| compound | space group | theory | mean Bader basin volume (V) [Å³] | mean Bader basin volume (Fe) [Å³] | mean Bader basin volume (Be) [Å³] | mean Bader basin volume (Ga) [Å³] |
|---|---|---|---|---|---|---|
| VFeBeGa | F-43m | r2SCAN | 10.8 | 13.9 | 4.2 | 16.0 |